compound	symmetry	case	theory	remark	result
Cu2SiSeTe2	Cmc21, No. 36	-	HSEsol	-	computed band gap 0.98 eV
Al3P2As	P-4m2, No. 115	substitutional Pb impurity at the Al site (Pb_Al) (site 4 of 4), 1/24 substitution	DFT (LDA)	doubtful: it includes the strain energy of another functional's geometry	substitution energy 2.16 eV
MoTi2Mg	P4/mmm, No. 123	-	DFT-PBEsol	-	volume 17.2 Å³/atom
CuBi	-	sheet	DFT-PBEsol	-	work function 3.78 eV
Al3GaBAs5	R3m, No. 160	(11-20) surface plane, film thickness 7.8 Å	HSEsol	-	electron affinity 4.12 eV
SnSi2Ge3	Cc	neutral Sn interstitial, 36-atom cell, from the pure elements	DFT-HSE06	doubtful: it includes the strain energy of another functional's geometry	formation energy 4.84 eV
thortveitite-type indium disilicate	-	substitutional W impurity at the Si site (W_Si), 16.7% W doping	DFT-HSE06	-	computed widest gap near the Fermi level 3.444 eV; computed gap between filled and empty levels 0.667 eV; net spin moment of the cell 2 μB; largest spin moment on one atom 0.913 μB
SnGe2Si9	R3, No. 146	substitutional N impurity at the Ge site (N_Ge) (site 2 of 2), 1/8 substitution	rev-vdW-DF2	-	net spin moment of the cell 0.988 μB; largest spin moment on one atom 0.238 μB